DFT results

compound & symmetry & case & functional & remark & result & experimental value \\
\hline
Zr$_{2}$Ni & I4/mcm & - & DFT-PBE & - & electronic density of states near the Fermi level (within about 0.2 eV) 1.013 states/eV per atom & - \\
TiPbCSn & P3m1 & at 1 GPa & DFT-PBEsol & - & electronic density of states near the Fermi level (within about 0.2 eV) 0.771 states/eV per atom; spin polarization around the Fermi energy -9.20 %; max. atomic spin moment m$_{s}$ 0.853 μ_B & - \\
CdZr$_{2}$NiIn & Cmmm & - & DFT-PBE & - & electronic density of states near the Fermi level (within about 0.2 eV) 0.613 states/eV per atom & - \\
InHgO & Cmme & at 9 GPa & DFT-PBE & - & electronic density of states near the Fermi level (within about 0.2 eV) 0.359 states/eV per atom & - \\
PdNi$_{3}$GeSi$_{3}$ & Pm & at 16 GPa & r2SCAN+rVV10 & - & electronic density of states near the Fermi level (within about 0.2 eV) 0.265 states/eV per atom & - \\
RuCu & P4/mmm & - & DFT-r2SCAN & - & electronic density of states near the Fermi level (within about 0.2 eV) 1.295 states/eV per atom; average v$_{F}$ 3.890 10⁵ m/s & - \\
WCoPtNi & Pmmm & -0.8% biaxial strain in the (001) plane & DFT-PBE & - & electronic density of states near the Fermi level (within about 0.2 eV) 1.291 states/eV per atom; average v$_{F}$ 2.281 10⁵ m/s & - \\
Si$_{3}$CGe$_{2}$ & I$\bar{4}$m2 & - & DFT-PBEsol & - & electronic density of states near the Fermi level (within about 0.2 eV) 0.089 states/eV per atom & - \\
Ba2NbSnO6 & P4/mmm & -1.5% biaxial strain in the (001) plane & DFT-PBEsol & - & electronic density of states near the Fermi level (within about 0.2 eV) 0.292 states/eV per atom; elastic strain energy 5.337 meV per atom; direction-averaged in-plane stress σ$_{ip}$ (positive for tension) -3.295 GPa & - \\
CaCu5-type ThIr$_{5}$ & - & - & r2SCAN+SOC & - & electronic density of states near the Fermi level (within about 0.2 eV) 1.052 states/eV per atom & - \\
Cu & Fm-3m & - & DFT-PBE & - & electronic density of states near the Fermi level (within about 0.2 eV) 0.304 states/eV per atom; average v$_{F}$ 10.91 10⁵ m/s; isotropic shear modulus μ (Hill approximation) 50.55 GPa; Young's modulus (Voigt–Reuss–Hill average) 135.3 GPa; C11 174.4 GPa; C12 122.0 GPa & shear modulus = 46 GPa (298 K, annealed), Young's modulus = 120 GPa (fcc), C11 = 170 GPa (fcc, single crystal, listed beside 0 K calculations), C12 = 123 GPa (fcc, single crystal, 298 K) \\
RuCo$_{2}$Pt$_{3}$Ni$_{2}$ & P4mm & - & DFT-PBEsol & - & electronic density of states near the Fermi level (within about 0.2 eV) 1.218 states/eV per atom; spin polarization around the Fermi energy -34.94 %; max. atomic spin moment m$_{s}$ 1.844 μ_B & - \\
Ag$_{3}$Au & Pm$\bar{3}$m & on the lattice of Ag3In & optB88-vdW & - & electronic density of states near the Fermi level (within about 0.2 eV) 0.294 states/eV per atom & - \\
RuNiGaAl & P4mm & - & DFT-r2SCAN & - & electronic density of states near the Fermi level (within about 0.2 eV) 0.324 states/eV per atom; average v$_{F}$ 5.581 10⁵ m/s & - \\
TaCoNiSi$_{2}$ & I$\bar{4}$m2 & on the lattice of HfCoNiSi2 & DFT-PBEsol & - & electronic density of states near the Fermi level (within about 0.2 eV) 0.634 states/eV per atom; spin polarization around the Fermi energy -9.52 %; max. atomic spin moment m$_{s}$ 0.482 μ_B; Drude plasma energy ħω_p averaged over directions 3.638 eV; ω$_{p}$ (basal plane) 3.233 eV; c-axis unscreened plasma energy 4.337 eV & - \\
LiInOTe & Pmm2 & - & DFT-PBE & - & electronic density of states near the Fermi level (within about 0.2 eV) 0.261 states/eV per atom; average v$_{F}$ 4.488 10⁵ m/s; isotropic shear modulus μ (Hill approximation) 12.82 GPa; Young's modulus (Voigt–Reuss–Hill average) 34.27 GPa; Poisson's ratio ν$_{H}$ in the Hill approximation 0.336; isotropic aggregate V$_{P}$ 3.225 km s⁻¹ & - \\
β-Mo$_{2}$N & - & - & DFT-PBE & - & electronic density of states near the Fermi level (within about 0.2 eV) 0.691 states/eV per atom & - \\
PtNi$_{3}$Al$_{4}$ & R3 & - & DFT-r2SCAN & doubtful & electronic density of states near the Fermi level (within about 0.2 eV) 0.237 states/eV per atom & - \\
Co$_{5}$Cu & P$\bar{6}$2m & +3.6% uniaxial strain along [1-100] & DFT-r2SCAN & - & electronic density of states near the Fermi level (within about 0.2 eV) 0.642 states/eV per atom; spin polarization around the Fermi energy -58.37 %; max. atomic spin moment m$_{s}$ 1.824 μ_B & - \\
PdAuSn8 & C222 & - & DFT-PBE & doubtful: the k-mesh, or the interpolation on it, may be too coarse & electronic density of states near the Fermi level (within about 0.2 eV) 0.433 states/eV per atom & - \\
Ge$_{2}$SbGaTe$_{5}$ & P3m1 & at 3 GPa & DFT-PBEsol & - & electronic density of states near the Fermi level (within about 0.2 eV) 0.281 states/eV per atom & - \\
TiZrC$_{2}$ & P4/mmm & - & DFT-r2SCAN & - & electronic density of states near the Fermi level (within about 0.2 eV) 0.131 states/eV per atom; isotropic shear modulus μ (Hill approximation) 176.2 GPa; Young's modulus (Voigt–Reuss–Hill average) 423.8 GPa; C11 467.9 GPa; C12 129.3 GPa; C13 113.1 GPa & - \\
PdPtNi2O4 & C2/m & - & DFT-PBEsol & - & electronic density of states near the Fermi level (within about 0.2 eV) 0.662 states/eV per atom & - \\
FePt & Pm$\bar{3}$m & - & AM05 & not the ground state & electronic density of states near the Fermi level (within about 0.2 eV) 1.497 states/eV per atom; average v$_{F}$ 3.006 10⁵ m/s; spin polarization around the Fermi energy -82.10 %; max. atomic spin moment m$_{s}$ 2.991 μ_B & FePt (CuAuI type, P4/mmm): ordered moment = 2.8 μB (for Fe, 300 K, ordered, moment parallel to c, neutron diffraction) \\